Ge(OGeH3)(OH)2–OGeH3 + H2O (aqueous Ge–O cleavage, GeO2 cluster model), associative mechanism, in pure water, 3 extra water molecules treated explicitly by LC-ωPBE-D3(BJ)/SMD//B3LYP-D4 (remark: this method missed its lab check; in ωB97M-V/SMD it lies below a neighboring minimum, so is no barrier from that side) => ΔG_TS1 relative to the sum of the isolated reactants (Ge–O bond making, T = 25 °C) 37.4 kJ/mol, G_rel of the 2nd TS (2 H transfers, T = 25 °C, zero at isolated reactants) 62.6 kJ/mol, TS3 free energy referenced to the free reactants (H transfer, 25 °C) 63.1 kJ/mol